{"compound": "tetragonal Fe4Ge", "space_group": "I4/m", "system": "↑↑↓ spin order", "method": "HSE06", "calculated band gap [eV]": 0.00}